Within r2SCAN meta-GGA, Ni1 Si2 V5 (space group No. 115) is found to have a ρ of 6.181 g/cm^3, an average nearest-neighbor distance of 2.375 Å, a cell parameter a of 4.603 Å, a lattice parameter c of 4.686 Å and a mean distance between the nickel site and the 14 closest atoms of 2.693 Å.